Simulation summary

Zn2Hg2Se3Te [Pm], +2.4% uniaxial strain along [100]
functional: DFT (PBEsol)
volume per atom: 27.0 Å3/atom

Be2Zn3S4Se [R3m]
functional: DFT (PBEsol)
calculated E_g: 2.71 eV